Simulation summary

NaRb3H4 (Pmmm, orthorhombic); DFT-LDA; volume: 21.6 Å^3/atom
TaTiRu2 (P4/mmm); rSCAN (remark: doubtful); electronic density of states near the Fermi level (within about 0.2 eV): 0.813 states/eV per atom
CoB (Cmcm); rev-vdW-DF2; DOS at E_F: 0.346 states/eV per atom; average v_F: 3.186 10⁵ m/s
In4Te2SeS (Cm, monoclinic); PBE+D3(BJ); unit-cell edge length a: 17.13 Å; unit-cell parameter b: 4.158 Å; lattice parameter c: 7.113 Å; volumetric mass density: 5.434 g/cm^3; mean nearest-neighbour distance: 2.670 Å; β angle of the conventional unit cell: 95.26 deg
WMoO4 (Cm); PET-OMat-S+D3(BJ) (machine-learned potential); volume: 11.6 Å^3/atom
SnP (P63/mmc, hexagonal), initial structure: NiAs type; GGA-PBE; volumetric mass density: 5.590 g/cm^3; mean nearest-neighbour distance: 2.816 Å; unit-cell edge length a: 3.869 Å; lattice parameter c: 6.860 Å; min. NN distance for Sn: 2.816 Å [experiment: SnP (hexagonal): density = 4.98 g/cm³ (298 K)]
WNbSi2 (R-3m, rhombohedral); GGA-PBEsol; formation energy per atom: 0.13 eV per atom
ZrGeN2 (R-3m, rhombohedral); PET-OMat-S (machine-learned potential) (remark: without LO-TO splitting); top zone-centre optical mode: 503 cm-1
MgHfSi2O7 (C2, monoclinic), biaxially strained by +2.4% in the (010) plane, cell otherwise fixed; r2SCAN+D3(BJ)-ATM; computed VBM–CBM gap: 5.48 eV
Sr2H2ClBr (P4mm, tetragonal), shear strain of +6.75% between the [110] and [001] directions; GW (G₀W₀@PBE); computed direct band gap: 5.881 eV
aktashite (Cu6Hg3As4S12), -1% uniaxial deformation along [0001]; HSEsol; computed VBM–CBM gap: 1.30 eV
CdMgGa4O8 (F-43m, cubic), biaxially strained by +2% in the (001) plane; GGA-PBEsol (remark: doubtful); harmonic mean of the directional hole effective masses: 1.046 m0